At the r2SCAN meta-GGA level, indium monotelluride (InTe) (P63/mmc) shows an average electron effective mass of 0.27 m₀. In experiments on InTe (tetragonal, I4/mcm), the electron mass is 0.09 m_e.
At the r²SCAN+rVV10 level, La2SnS5 (Pbam) shows an average electron effective mass of 0.21 m₀.
At the r2SCAN meta-GGA level, ordered Mg0.5Zn0.5O (R-3m) shows an average electron effective mass of 0.32 m₀.
At the r2SCAN meta-GGA level, SmCrSe3 (Pnma) shows an average electron effective mass of 0.48 m₀.